Simulation summary

* Lu2InSn3O6 (C2/m), -1% biaxial strain in the (010) plane: DFT-HSE06 volume 16.2 Å³/atom
* HfW3 (P4/mmm): OFR2 volume 16.6 Å³/atom
* Ga2Au2S3Se (No. 5): HISS volume 21.7 Å³/atom
* CsRbLi4Br6 (C2/m): PBEsol+D3(BJ) volume 26.4 Å³/atom